{"formula": "w-aluminium nitride", "case": "Ge-Ge pair (GeAl–GeAl), charge +1, spin 1/2, about Cs symmetry, nucleus: Al with 4 N at 1.88 to 1.90 Å, 6.23 Å from the atom with the most spin, mean of 2 alike", "xc": "PBEsol on HSE06 geometries", "remark": "this charge is never the stable one", "²⁷Al C_Q [MHz]": 1.79, "local spin population from Voronoi analysis [electrons]": 0.004}
{"formula": "α-aluminium oxide", "sg": "R-3c", "case": "Ru interstitial defect (Ru_{i}), charge -1, spin 1/2, about C1 symmetry, nucleus: Al with 6 O at 1.86 to 2.05 Å, 2.88 Å from the atom with the most spin", "xc": "DD-PBE0 on HSE06 geometries", "remark": "this charge is never the stable one", "²⁷Al C_Q [MHz]": -7.13, "local spin population from Voronoi analysis [electrons]": 0.015}